1. NaZn2InS4 [Cm]: PBEsol Voigt–Reuss–Hill shear modulus 14.45 GPa, modulus of elasticity (Hill average) 39.28 GPa, maximum zone-centre phonon frequency ω$_{max}$ of the modelled cell 341.8 cm^-1, Poisson's ratio (Hill) 0.359, longitudinal sound velocity v$_{l}$ (polycrystalline) 4.206 km/s, shear sound speed (polycrystalline) 1.972 km/s
2. monoclinic AgHg$_{2}$InS$_{4}$ [Cm]: PBEsol Voigt–Reuss–Hill shear modulus 15.52 GPa, modulus of elasticity (Hill average) 42.71 GPa, Poisson's ratio (Hill) 0.376, longitudinal sound velocity v$_{l}$ (polycrystalline) 3.509 km/s, shear sound speed (polycrystalline) 1.564 km/s, θ$_{D}$^el 180.7 K
3. orthorhombic Fe$_{5}$SbAs$_{3}$ [Imm2]: PET-OMat-S (machine-learned potential) Voigt–Reuss–Hill shear modulus 54.44 GPa, modulus of elasticity (Hill average) 136.7 GPa, maximum zone-centre phonon frequency ω$_{max}$ of the modelled cell 285.4 cm^-1, Fe$_{5}$Sb$_{4}$–Fe$_{5}$As$_{4}$ mixing energy (Imm2 endmembers as reference) 40.44 meV/atom, Poisson's ratio (Hill) 0.256, longitudinal sound velocity v$_{l}$ (polycrystalline) 4.574 km/s
4. monoclinic Mg$_{2}$TeO$_{5}$ [C2/c]: MACE-MPA-0 (machine-learned potential) Voigt–Reuss–Hill shear modulus 63.30 GPa, modulus of elasticity (Hill average) 162.8 GPa, Poisson's ratio (Hill) 0.286
5. Pt2Ni5 [C2/m]: MACE-MPA-0 (machine-learned potential) Voigt–Reuss–Hill shear modulus 83.90 GPa, modulus of elasticity (Hill average) 222.7 GPa, Poisson's ratio (Hill) 0.327, longitudinal sound velocity v$_{l}$ (polycrystalline) 5.000 km/s, shear sound speed (polycrystalline) 2.533 km/s, θ$_{D}$^el 365.2 K
6. rhombohedral HfZr$_{2}$MoC$_{4}$ [R3m]: MACE-MPA-0 (machine-learned potential) Voigt–Reuss–Hill shear modulus 175.2 GPa, modulus of elasticity (Hill average) 437.7 GPa, stiffness matrix element C11 507.4 GPa, stiffness matrix element C12 170.8 GPa, stiffness matrix element C13 187.2 GPa, stiffness matrix element C33 517.2 GPa
7. orthorhombic Cu$_{2}$HgSiSe$_{2}$Te$_{2}$ [Fmm2]: PET-OMat-S (machine-learned potential) Voigt–Reuss–Hill shear modulus 21.15 GPa, modulus of elasticity (Hill average) 55.79 GPa, Poisson's ratio (Hill) 0.319, longitudinal sound velocity v$_{l}$ (polycrystalline) 3.600 km/s, shear sound speed (polycrystalline) 1.855 km/s, θ$_{D}$^el 208.8 K
8. orthorhombic PbCdSn$_{2}$Se$_{4}$ [Pmmm]: PBEsol Voigt–Reuss–Hill shear modulus 26.93 GPa, modulus of elasticity (Hill average) 69.98 GPa, Poisson's ratio (Hill) 0.299, longitudinal sound velocity v$_{l}$ (polycrystalline) 3.659 km/s, shear sound speed (polycrystalline) 1.959 km/s, θ$_{D}$^el 220.4 K
9. trigonal Ba$_{8}$CaSe$_{3}$Te$_{6}$ [P31m]: PET-MAD-S 1.6 (machine-learned potential) Voigt–Reuss–Hill shear modulus 20.19 GPa, modulus of elasticity (Hill average) 50.54 GPa, maximum zone-centre phonon frequency ω$_{max}$ of the modelled cell 161.9 cm^-1, Ca$_{3}$SeTe$_{2}$–Ba$_{3}$SeTe$_{2}$ mixing energy (P-3m1 endmembers as reference) 15.93 meV/atom, Poisson's ratio (Hill) 0.251, longitudinal sound velocity v$_{l}$ (polycrystalline) 3.501 km/s
10. monoclinic TiV$_{3}$B$_{4}$ [Cm]: MACE-MPA-0 (machine-learned potential) Voigt–Reuss–Hill shear modulus 191.3 GPa, modulus of elasticity (Hill average) 469.0 GPa, maximum zone-centre phonon frequency ω$_{max}$ of the modelled cell 702.7 cm^-1, VB–TiB mixing energy (Cmcm endmembers as reference) -18.91 meV/atom, Poisson's ratio (Hill) 0.226, longitudinal sound velocity v$_{l}$ (polycrystalline) 10.06 km/s
11. hexagonal Sc$_{3}$PtGa$_{5}$ [P-62m]: PET-OMat-S (machine-learned potential) Voigt–Reuss–Hill shear modulus 59.29 GPa, modulus of elasticity (Hill average) 147.2 GPa, stiffness matrix element C11 161.7 GPa, stiffness matrix element C12 54.50 GPa, stiffness matrix element C13 66.23 GPa, stiffness matrix element C33 156.3 GPa
12. Ba2ZnSn [P21/m]: PBEsol Voigt–Reuss–Hill shear modulus 12.31 GPa, modulus of elasticity (Hill average) 31.39 GPa, Poisson's ratio (Hill) 0.275, longitudinal sound velocity v$_{l}$ (polycrystalline) 2.737 km/s, shear sound speed (polycrystalline) 1.526 km/s, θ$_{D}$^el 153.2 K